{"compound": "the reaction CNH2* → CNH* + H* on N/Ti-terminated TiN(100)", "method": "harmonic transition-state theory on r2SCAN+rVV10//rev-vdW-DF2", "remark": "the same calculation in rev-vdW-DF2 missed its lab check on barriers", "log10 of the forward rate constant in s⁻¹ (200 °C)": 5.4, "log10 of the forward rate constant in s⁻¹ (300 °C)": 6.7, "log10 of the forward rate constant in s⁻¹ (400 °C)": 7.7, "log10 of the backward rate constant in s⁻¹ (300 °C, per site at unit coverages)": 5.5}
{"compound": "a-Al₂O₃ slab with 7.2 surface OH per nm²", "system": "reaction tBuCOOH → O2CtBu* + H* (by O-H scission; tBuCOOH = pivalic acid), 1.11 nm² periodic slab model", "method": "HSE06-D3(BJ)//r2SCAN+rVV10", "remark": "not checked against measurements; one patch of a glass that a learned potential made; the slab has a lower form", "reaction energy (from the separated reactants to the adsorbed products, with the surface annealed) [eV]": -1.60}
{"compound": "a Si dangling bond (backed by three Si) with B in place of the Si near the interface of HfO2 on Si(001)", "system": "0.6 Å into the Si from interface 1, the upper (001) face of Si against HfO2", "method": "r2SCAN meta-GGA", "remark": "one site in one model; the same calculation in HSE06 missed its lab check", "transition level above valence band of Si (0/-1) [eV]": 0.56}
{"compound": "HfO₂ (polar orthorhombic, No. 29) doped with Gd and Nb on 6.25% and 6.25% of the cation sites respectively", "system": "0 GPa, Hf₂₈Gd₂Nb₂O₆₄ quasirandom supercell, single configuration", "method": "r2SCAN+rVV10", "mean Born effective charge of Gd [e]": 4.05, "mean Born effective charge of Hf [e]": 5.23, "mean Born effective charge of Nb [e]": 6.17, "mean Born effective charge of O [e]": -2.61}
{"compound": "surface reaction cyclo[C(CH₂CH₃)(SiI)CHCHCHCH](ads) → EtCp(ads) + SiI(ads) on Ru/Si-terminated RuSi(110) (CsCl structure)", "method": "rev-vdW-DF2", "remark": "this method missed its lab check", "activation barrier from the adsorbed reactant [eV]": 0.66}
{"compound": "a-HfO₂ slab with 6.7 surface OH per nm²", "system": "reaction [C5H7O2]* + Ru(EtCp)2 → EtCp* + [C5H7O2]Ru(EtCp)* (Ru(EtCp)2 = bis(ethylcyclopentadienyl)ruthenium) at a full inhibitor layer of acetylacetone (enol) (bound by Hacac + OH* → C5H7O2* + H2O; 3.3 per nm²), less one molecule per cell,, 1.19 nm² periodic slab model", "method": "rev-vdW-DF2//r2SCAN+rVV10", "remark": "not checked against measurements; crowded by its periodic images; from a constrained structure, not a true saddle; one patch of a glass that a learned potential made", "activation barrier (from the adsorbed state) [eV]": 5.05}
{"compound": "clean Si(001)-2×1", "system": "band of the symmetric Si-H stretch of SiH2 bonded to two Si (one mode per cell) at the reacting site after the step SiH2(g) → SiH2* (at the two atoms of one dimer (bare Si and bare Si)), 2.4 nm² cell", "method": "r2SCAN+rVV10", "remark": "not checked against measurements; this method's intensities are noisy on Si and Ge, and weak ones by twofold or more; the product may have lower forms", "infrared intensity (per cell, field normal to the surface) [km/mol]": 36}
{"compound": "elementary step TaHF₄(ads) + H(ads) → TaF₄(ads) + H₂(ads) on the Al-terminated (110) surface of Al₃Ta", "method": "optB88-vdW//rev-vdW-DF2", "remark": "the same calculation in rev-vdW-DF2 missed its lab check", "activation barrier from the separately adsorbed reactants [eV]": 0.69}
{"compound": "the reactant complex of the gas-phase ligand exchange RuF5 + AlCl3 → RuClF4 + AlCl2F", "system": "quartet", "method": "ωB97M-V//ωB97X-D3(BJ)", "remark": "not checked against measurements; spin-contaminated", "enthalpy at 298 K relative to the separated reactants [kJ/mol]": -113.0}
{"compound": "InGaZnO₄ in the amorphous state", "system": "Zn atom (bonded to 4 O; 2.39 Å from the defect) at interstitial H (charge +1; as a hydroxyl; nearest metals Zn at 2.2 Å, Zn at 2.4 Å, In at 2.5 Å, Ga at 2.7 Å and Ga at 2.8 Å)", "method": "LAK on r2SCAN geometries", "remark": "such values missed their lab check; a learned potential made the glass", "quadrupole coupling C_Q of ⁶⁷Zn [MHz]": 31.6}
{"compound": "Si-terminated IrSi(011) slab (axes b < a < c) carrying adsorbed CHCCCH", "method": "RPBE//rev-vdW-DF2", "remark": "the same calculation in rev-vdW-DF2 missed its lab check on binding energies", "harmonic free energy of adsorption at 10 Pa (200 °C) [eV]": -0.59, "harmonic free energy of adsorption at 10 Pa (300 °C) [eV]": -0.29, "harmonic free energy of adsorption at 10 Pa (400 °C) [eV]": 0.00}
{"compound": "bare C54-TiSi2(001)", "system": "reaction Hf(NMe2)4 → C8H23HfN4* + H* (by C-H scission; Hf(NMe2)4 = tetrakis(dimethylamido)hafnium) at a full inhibitor layer of bis(dimethylamino)dimethylsilane (bound by SiMe2(NMe2)2 → SiC4H12N* + C2H6N*; 1.3 per nm²), 1.57 nm² cell, gas at 10 Pa", "method": "transition-state theory on rev-vdW-DF2//r2SCAN+rVV10", "remark": "not checked against measurements; the slab has a lower form; with estimated vibrations", "Arrhenius activation energy of the reaction from the adsorbed state (250 °C) [eV]": 1.53, "log10 of the rate constant of the reaction from the adsorbed state in s⁻¹ (250 °C)": -6.7, "log10 of the reaction probability per collision (250 °C)": -21.0}
{"compound": "Mg adatom at a close-packed Mo(110) step", "method": "transition-state theory on r2SCAN+rVV10", "remark": "this method missed its lab check on barriers; the slab's magnetism may be an artefact", "rate per path of hopping along the step's foot (25 °C) [s⁻¹]": 1.9e+08, "rate per path of hopping along the step's foot (100 °C) [s⁻¹]": 1.4e+09, "rate per path of hopping along the step's foot (250 °C) [s⁻¹]": 1.3e+10, "rate per path of hopping along the step's foot (400 °C) [s⁻¹]": 4.4e+10}
{"compound": "layered hexagonal (held flat) AlN with Nd on 16.7% of the cation sites", "system": "stress-free, one quasi-random Al40Nd8N48 cell", "method": "HSE06 on r2SCAN+rVV10 geometries", "remark": "not checked against measurements", "energy relative to the wurtzite phase [meV per formula unit]": 291.9}
{"compound": "c-BP", "system": "substitutional F on the P site, neutral, F relaxed off-center, defect concentration 1 × 10²⁰ cm⁻³", "method": "PBEsol (partly with r2SCAN force constants) + T-matrix and Boltzmann transport", "remark": "the same calculation in r2SCAN missed its lab check; from a small supercell, whose images affect the defect strongly", "reduction of the lattice thermal conductivity at 300 K [%]": 72, "added thermal resistivity at 300 K [m K/kW]": 5.2}
{"compound": "amorphous In-Ga-Zn oxide (In:Ga:Zn = 1:2:1)", "system": "nearest metal to an H on metal at an O vacancy holding one H (charge +1)", "method": "LAK on r2SCAN geometries", "remark": "such values missed their lab check; a learned potential made the glass; some sites include a lasting rearrangement of the glass", "size of the quadrupole coupling C_Q of ⁷¹Ga (mean over 8 sites where that is Ga) [MHz]": 18.6, "size of the quadrupole coupling C_Q of ⁷¹Ga (lowest of 8 sites where that is Ga) [MHz]": 3.7, "size of the quadrupole coupling C_Q of ⁷¹Ga (highest of 8 sites where that is Ga) [MHz]": 29.7, "scatter (1σ) of the size of the quadrupole coupling C_Q of ⁷¹Ga (over 8 sites where that is Ga) [MHz]": 8.7}